Calculated properties

compound & symmetry & case & functional & nearest-neighbor distance averaged over all atoms [Å] & vertical distance between the film's topmost and bottommost nuclei [Å] & shortest interatomic distance d$_{min}$ [Å] \\
\hline
LiMgBN$_2$ & I$\bar{4}$m2 & (1 0 0) facet, film 7.6 angstroms in thickness & HSE06 & 1.605 & 5.762 & 1.317 \\